[r2SCAN] monoclinic Fe2NiAl3 [P2/m]: calculated band-gap energy = 0.00 eV
[r2SCAN+rVV10] hexagonal Lu2O2Se [P6_3/mmc]: rigidity modulus = 72 GPa, Young's modulus = 183 GPa